DFT results

substitutional Pt on the Ni site in amorphous Ni60Nb40, mean over sites | RPBE on r²SCAN geometries (remark: not checked against measurements; a learned potential made the glass; only 2 sites gave a value; sites were chosen for an easy hop of the host's atom) | energy gained on bringing a Ni vacancy from far away to a neighbouring site: 0.18 eV | vacancy-mediated migration barrier into an adjacent Ni vacancy: 0.27 eV